First-principles data

Task: estimate the GGA-PBEsol result for FeCoPdNi in P2/m, #10 (+1% biaxial strain in the (001) plane).
Answer: cell volume per atom 12.1 A^3/atom

Task: estimate the r2SCAN+SOC result for ordered Mg0.5Zn0.5LaSn in Immm, #71.
Answer: average DOS within approximately ±0.2 eV of the Fermi level 0.459 states/eV per atom

Task: estimate the AM05 result for SrPbHgO2Cl2 in Cm.
Answer: hole effective mass mh* harmonically averaged over directions 2.173 m0

Task: estimate the GGA-PBEsol result for SrMg2Hg2 in I4/mmm, #139.
Answer: average DOS within approximately ±0.2 eV of the Fermi level 0.538 states/eV per atom, elastic stiffness constant C11 35.79 GPa, elastic stiffness constant C12 46.14 GPa, elastic stiffness constant C13 38.74 GPa, elastic stiffness constant C33 64.98 GPa and elastic stiffness constant C44 20.76 GPa

Q: What does HSE give for Pb5SnSe6 in P-3m1 (+3% biaxial strain in the (11-20) plane)?
A: The lattice strain Δd/d0 of the (11-20) planes is -2.043 %.

Task: estimate the r²SCAN result for TeSe in P1, #1 (remark: doubtful: it relaxed to a cell whose proportions differ from the given one's by over 8%).
Answer: theoretical band gap 0.87 eV
In experiments on Se0.5Te0.5 (alloy, P3121), the optical gap is 0.75 eV (approximate, nominal composition, optical absorption).

Task: estimate the r2SCAN+D3(BJ) result for Hf2ZrS4Se2 in P-3m1, #164.
Answer: hole effective mass mh* harmonically averaged over directions 0.274 m0

Q: What does r²SCAN give for UCo2Ge2 in I4/mmm, #139 (+0.8% biaxial strain in the (001) plane)?
A: The net spin moment is 0.80 Bohr magnetons per atom.

Q: What does r²SCAN give for AsInPbCl6 in P312, #149?
A: The theoretical smallest valence-to-conduction band gap at the same k-point is 2.181 eV.

Task: estimate the vdW-DF2 result for fluorine in R-3m, #166 (at 4 GPa).
Answer: theoretical band gap 1.36 eV

Q: What does HSE give for Ti4MoGeSi2 in Imm2, #44?
A: The formation energy from the elements is -0.46 eV/atom.

Q: What does GGA-PBEsol give for Mg2BeCd2HgSe6 in Pm, #6?
A: The average electron effective mass is 0.12 m0.